First-principles data

crystal, symmetry, system, functional, result
SrNi3Ge2, P63/mmc, -, r2SCAN+rVV10, current spin polarization (I_maj − I_min)/(I_maj + I_min) 0.0 %; rms Fermi velocity 5.87 10⁵ m/s; lowest plasma frequency ω_p along any direction 1.18 eV; electron mean free path–resistivity product λρ_0 13.1 10⁻¹⁶ Ω m²; ρ × λ (best axis) 9.0 10⁻¹⁶ Ω m²; ρλ along the worst axis 128.4 10⁻¹⁶ Ω m²
LiScAl6, Fm-3m, -, r2SCAN, magnetic moment 0.00 μB per atom
Ca2PtH4, I4/mmm, "temperature: 600, bands: hse06, doping: 20", "Boltzmann transport at a constant relaxation time (r2SCAN's bands fitted to HSE06's, with spin-orbit coupling)", "constant-relaxation-time thermoelectric power for 10²⁰ electrons/cm³ at 600 K -205 μV K⁻¹; n-type conductivity mass at 600 K and a doping level of 10²⁰ cm⁻³ 0.19 m_e; N_v*K* for electrons (n = 10²⁰ cm⁻³, T = 600 K) 13.7; peak thermoelectric power factor (PF) for electrons at 600 K with a constant relaxation time of 10 fs 65.3 μW/(cm K²); maximum n-type power factor along the best axis at 600 K (τ = 10 fs) 98.1 μW/(cm K²); n-type power factor anisotropy at 600 K (best-axis peak over worst-axis value at the same doping) 465.4"
KAg3O4, Pm-3n, -, r2SCAN, mean atomic volume 13.4 Å³ per atom